First-principles data

| compound | symmetry | case | theory | remark | result |
|---|---|---|---|---|---|
| S5SeSn2Ti | P3m1 | P_S (site 2 of 5), 1 in 20 | PBE+D3(BJ) | doubtful: the moment doesn't fit the electron count, so bands are partly filled on this k-mesh | net spin moment of the cell 0.575 μB; largest spin moment on one atom 0.146 μB |
| ordered Hf0.5Ti0.5O2 | Pmc2_1 | Nb_Hf, 1 in 4 | PBEsol | doubtful: the moment doesn't fit the electron count, so bands are partly filled on this k-mesh | net spin moment of the cell 0.671 μB; largest spin moment on one atom 0.153 μB |
| GaIn2O6Sc | R3 | Cd_Ga, 1 in 4 | PBE | - | net spin moment of the cell 1 μB; largest spin moment on one atom 0.106 μB |
| M'-YTaO4 | P2/c | neutral H interstitial, 24-atom cell | r2SCAN | - | net spin moment of the cell 1 μB; largest spin moment on one atom 0.215 μB |
| AlAs3Ba3 | Cmce | Li_i^0, 28-atom cell | PBE | doubtful | net spin moment of the cell 0.433 μB; largest spin moment on one atom 0.005 μB |
| GeN4Si2 | Cc | Sb_Si (site 2 of 2), 1 in 8 | HSE06 | doubtful | net spin moment of the cell 0.996 μB |
| beta-beryllium oxide | - | N_O, 6.25% N | LDA | - | net spin moment of the cell 1 μB; largest spin moment on one atom 0.679 μB |
| zirconium germanate (ZrGeO4) | F222 | N_O (3-fold site), under +1.5% of biaxial strain in the (110) plane (on the ordered crystal's own axes), 1 in 20 | PBE | - | net spin moment of the cell 1 μB; largest spin moment on one atom 0.697 μB |
| cotunnite-type CaH2 | Pnma | Cu substituting for Ca, 1 in 8 | optB86b-vdW | doubtful: the moment doesn't fit the electron count, so bands are partly filled on this k-mesh | net spin moment of the cell 0.899 μB; largest spin moment on one atom 0.273 μB |
| MgO3Zn2 | P3m1 | N_O (next to 3 Mg and 1 Zn), 1 in 12 | r2SCAN | - | net spin moment of the cell 1 μB; largest spin moment on one atom 0.508 μB |
| indium arsenide (InAs) | P3m1 | V_In^0, under +2% of biaxial strain in the (0001) plane, 36-atom cell | PBEsol | doubtful: the moment doesn't fit the electron count, so bands are partly filled on this k-mesh | net spin moment of the cell 0.501 μB; largest spin moment on one atom 0.060 μB |
| ordered Sn0.5GeSi1.5N4 | C2 | V_Ge^0, 28-atom cell | PBE | - | net spin moment of the cell 4 μB; largest spin moment on one atom 0.506 μB |